Crystal	Symmetry	Case	Theory	Remark	Result
4H-SiC	-	Re_Si defect, 4H polytype, charge +2, spin 1/2, on the quasi-cubic site of Si, about C1 symmetry, nucleus: Si with 4 C at 1.86 to 1.92 Å, 3.15 Å from the atom with the most spin, mean of 2 alike	DD-PBE0 on HSE06 geometries	-	∫(ρ↑ − ρ↓) dV over the atom's Voronoi cell 0.014 electrons
diamond-cubic Ge	Fd-3m	Si on Ge's site next to interstitial H, at the measured lattice, charge 0, spin 1/2, about C3v symmetry, nucleus: Ge with 4 Ge at 2.43 to 2.45 Å, 3.71 Å from the atom with the most spin, mean of 3 alike	HSE06	this charge is never the stable one; probably depends on the cell's size	∫(ρ↑ − ρ↓) dV over the atom's Voronoi cell 0.016 electrons; Ns↑ − Ns↓ in the atom's PAW sphere 0.004 electrons; d-projected spin magnetization within the atom's PAW sphere 0.002 electrons
hexagonal La2O3	-	N_O-Si_La, charge -1, spin 1/2, on the O site with 4 La at a mean 2.39 Å, about C1 symmetry, nucleus: La with 7 O at 2.33 to 2.85 Å, 3.76 Å from the atom with the most spin	PBEsol on HSE06 geometries	this charge is never the stable one; the cell is far too small for this state	∫(ρ↑ − ρ↓) dV over the atom's Voronoi cell 0.110 electrons
ferroelectric orthorhombic HfO2	-	C_O-C_O, charge -1, spin 1/2, on the O site with 4 Hf at a mean 2.18 Å and the O site with 4 Hf at a mean 2.18 Å, about C1 symmetry, nucleus: Hf with 6 O at 2.04 to 2.26 Å and 1 C at 2.45 Å, 3.55 Å from the atom with the most spin, mean of 2 alike	PBEsol on HSE06 geometries	the electron may be partly the host's own	∫(ρ↑ − ρ↓) dV over the atom's Voronoi cell 0.069 electrons